First-principles data

Within GGA-PBEsol, FeCo2Se4 in C2/m is found to have an a-axis length of 11.60 Å, a b-axis length of 3.512 Å, a unit-cell edge length c of 6.069 Å, a density of 7.549 g/cc, a ⟨d$_{NN}$⟩ of 2.349 Å and an interaxial angle β in the conventional cell of 119.4 °.
A film with its surfaces parallel to the (101) planes of CuInSn (~11 Å thick ({111} of the parent cubic lattice)) was studied in GGA-PBEsol, where its a-axis length equals 4.453 Å, its b-axis length equals 7.767 Å, its ⟨d$_{NN}$⟩ equals 2.705 Å and its geometric thickness (center to center of the outermost atoms) equals 9.271 Å.
Within r²SCAN, Sc$_{Ta}$ (site 2 of 2) in monoclinic TaSi$_{2}$C$_{3}$ in Cm, No. 8 (1/6 substitution) is found to have an a-axis length of 11.97 Å, a b-axis length of 3.187 Å, a unit-cell edge length c of 7.691 Å, a ⟨d$_{NN}$⟩ (dopant site, 4-fold coordination) of 2.141 Å and a per-atom volume change ΔV/V$_{0}$ of 0.478 %.
Within r²SCAN, Cl$_{O}$ (site 1 of 3) in monoclinic CaHfGeO$_{5}$ in C2/c, No. 15 (1/20 substitution) is found to have an a-axis length of 6.729 Å, a b-axis length of 9.225 Å, a unit-cell edge length c of 7.906 Å, a ⟨d$_{NN}$⟩ (dopant site, 3-fold coordination) of 2.608 Å and a per-atom volume change ΔV/V$_{0}$ of 5.153 %.
monoclinic Sc$_{4}$Pt$_{2}$CuZn in C2/m, No. 12 was studied in r²SCAN, where its a-axis length equals 8.024 Å, its b-axis length equals 4.641 Å, its unit-cell edge length c equals 8.019 Å, its density equals 8.233 g/cc, its ⟨d$_{NN}$⟩ equals 2.814 Å and its mean interatomic distance between zinc and its 8 nearest neighbouring atoms equals 2.861 Å.
Within r²SCAN, tetragonal HfRh$_{2}$Ag in P4/mmm, No. 123 is found to have an a-axis length of 4.125 Å and a unit-cell edge length c of 3.705 Å.
Within HSE, Cd3ZnSe3Te in Cm is found to have an a-axis length of 16.07 Å, a b-axis length of 4.329 Å, a unit-cell edge length c of 7.531 Å, a density of 5.498 g/cc, a ⟨d$_{NN}$⟩ of 2.597 Å and an interaxial angle β in the conventional cell of 117.8 °.
Sc substituting for Ta (site 2 of 2) in Ta4VMoC4 in P-1 (1 in 12) was studied in r²SCAN, where its a-axis length equals 3.113 Å, its b-axis length equals 5.399 Å, its unit-cell edge length c equals 7.512 Å, its ⟨d$_{NN}$⟩ (dopant site, 3-fold coordination) equals 2.199 Å and its per-atom volume change ΔV/V$_{0}$ equals 0.758 %.